According to r²SCAN, Sn$_{2}$CuMgLa in I-4m2, #119 has a DOS at E$_{F}$ of 0.55 per eV per atom.
At the r²SCAN+U level, VAcO$_{3}$ in Imma, #74 shows a 2p-projected electron count per O site in the occupied bands of 4.9 and an occupied O 2p band centre relative to the VBM of -4.25 eV.
According to r²SCAN, AlZnTi in Imma, #74 has an elastic constant C$_{11}$ of 244 GPa, an elastic constant C$_{12}$ of 65.3 GPa, an elastic constant C$_{13}$ of 66.3 GPa, an elastic constant C$_{22}$ of 239 GPa, an elastic constant C$_{23}$ of 38.9 GPa and an elastic constant C$_{33}$ of 247 GPa.
According to r²SCAN+U, PuTl$_{3}$Rb$_{2}$O$_{6}$ in C2/m, #12 has a ⟨V$_{Bader}$⟩(Rb) of 25.0 Å3, a ⟨V$_{Bader}$⟩(Tl) of 30.4 Å3, a ⟨V$_{Bader}$⟩(Pu) of 13.2 Å3 and a ⟨V$_{Bader}$⟩(O) of 15.0 Å3.
According to r²SCAN, NiCrAs in P-62m, #189 has an ω$_{p}$ of 2.11 eV, an rms electron group velocity at E$_{F}$ of 3.00 ×10⁵ m/s, a ρ$_{0λ}$ product of 36.8 ×10⁻¹⁶ Ω m², a min. plasma freq. of 2.07 eV, a maximum plasma frequency of 2.12 eV and a resistivity–mean free path product along the best axis of 36.1 ×10⁻¹⁶ Ω m².
According to r²SCAN, Zn$_{5}$Pt$_{4}$Y$_{2}$ in Fmmm, #69 has a Re ε$_{r}$ at 633 nm wavelength of -5.3 and an imaginary relative permittivity (2nk) at 633 nm of 16.
At the r²SCAN+rVV10 level, SrPb2USe6 in R3 shows an average Sr Bader charge of 1.52 e, an average Pb Bader charge of 1.00 e, an average U Bader charge of 2.01 e and an average Se Bader charge of -0.92 e.
At the r²SCAN+rVV10 level, C$_{6}$H$_{6}$N$_{4}$S$_{4}$ in C2/c, #15 shows an energy above hull (E$_{hull}$) of 284 meV per atom, an E$_{coh}$ of 4.48 eV atom⁻¹ and a crystallographic density D$_{x}$ of 1.76 g/cm^3.